crystal & symmetry & system & method & remark & electron affinity χ [eV] & lab value \\
\hline
BN & F-43m & (110) surface, 7.7 Å film & WC & - & 4.3 & BN (cubic, F-43m): electron affinity = -0.3 eV \\
(100) Al$_{2}$GaAs$_{3}$ surface & I$\bar{4}$m2 & 6.0 Å thin film & LDA & - & 5.1 & - \\
(100) SiGe$_{5}$ surface & I$\bar{4}$m2 & H-capped slab of thickness 8.0 Å & PBE & - & 3.2 & - \\
Ga3Al2Sb5 & R3m & (11-20) surface, 6.6 Å film & PBE & - & 4.6 & - \\
(10$\bar{1}$0) Sn$_{3}$SSe$_{2}$ surface & P$\bar{3}$m1 & 7.2 Å thin film & PBEsol & - & 4.4 & - \\
SnSi3 & Cmcm & (001) surface, 4.0 Å film, hydrogen-capped & HSE06@PBE & - & 2.7 & - \\
WSeTe & P63mc & sheet, 2 layers & r²SCAN & doubtful & 4.6 & - \\
(11$\bar{2}$0) YKF$_{4}$ surface & R$\bar{3}$m & 5.9 Å thin film & HSE06@PBE & - & 1.3 & - \\
galena (PbS) & Fm$\bar{3}$m & (110) surface plane, 12.5 Å thin film & PBEsol & - & 3.6 & PbS (Fm-3m): electron affinity = 4.6 eV (300 K) \\
karrooite (MgTi2O5) & Cmcm & (001) surface, 15.2 Å film & rev-vdW-DF2 & - & 4.3 & - \\
(001) rutile SnO$_{2}$ surface & P4$_{2}$/mnm & 6.4 Å thin film & revPBE & - & 5.7 & SnO2 (P42/mnm): electron affinity = 4.5 eV \\
(110) zinc-blende GaP surface & - & 11.7 Å thin film & LAK & - & 4.0 & electron affinity = 3.45 eV (single crystal, (110) face, cleaved surface, approximate preliminary value, photoemission) \\
NaC & I41/acd & (110) surface, 4.7 Å film & PBEsol & - & 0.8 & - \\
(100) Ga$_{5}$AsSb$_{4}$ surface & I$\bar{4}$m2 & 4.3 Å thin film & revPBE & - & 3.8 & - \\
GeSb$_{2}$Te$_{4}$ & R3m & ultrathin sheet, 1L & LDA & doubtful & 4.5 & - \\
(111) Cs$_{2}$TeCl$_{6}$ surface & Fm$\bar{3}$m & 5.8 Å thin film & PBE & - & 3.3 & - \\
(010) Sn$_{2}$MgO$_{3}$ surface & P2$_{1}$/m & 8.0 Å thin film & LDA & - & 3.5 & - \\
MgZnO2 & Cm & (010) surface, 8.2 Å film & PBEsol & - & 3.6 & - \\
Pb$_{3}$MgI$_{8}$ & P2/m & ultrathin sheet, 1L & PBE+D3(BJ) & - & 3.5 & - \\
InBr$_{3}$ & - & ultrathin sheet & PBE & - & 4.5 & - \\
Pb4SnSe5 & I4/mmm & (100) surface, 4.3 Å film & PBEsol & - & 3.4 & - \\
SnMgAs$_{2}$ & - & (11$\bar{2}$0)-oriented film, ca. 9 Å thick, in the ordered crystal's own setting, outermost As sites occupied by Sb & HSE06 & - & 4.4 & - \\
Ga3AlAs4 & Cm & (010) surface, 4.0 Å film & PBE & - & 3.6 & - \\
(11$\bar{2}$0) AlScN$_{2}$ surface & R$\bar{3}$m & 4.5 Å thin film & BLYP & - & 2.9 & - \\
PbTiCl6 & R3 & sheet, 2 layers & LDA & doubtful & 6.0 & - \\
(11$\bar{2}$0) Ba$_{2}$PCl surface & R$\bar{3}$m & 9.1 Å thin film & PBEsol & - & 1.9 & - \\
Pb2SSe & P4/mmm & (110) surface, 12.0 Å film & SCAN & - & 3.4 & - \\
HfS$_{2}$ & P6$_{3}$/mmc & ultrathin sheet, 2-layer-thick film & LDA & - & 6.2 & - \\
(11$\bar{2}$0) Ga$_{2}$NAs surface & R3m & 7.3 Å thin film & r²SCAN & - & 4.4 & - \\
Bi$_{3}$SbTe$_{6}$ & Cm & ultrathin sheet, 3-layer-thick film & PBEsol+D3 & doubtful & 4.4 & - \\
wurtzite CuCl & P63mc & (10-10) surface, 16.6 Å film & r²SCAN & - & 4.1 & - \\
(010) Tl$_{3}$AsSe$_{2}$S surface & Cm & 4.8 Å thin film & HSE06@PBE & - & 2.4 & - \\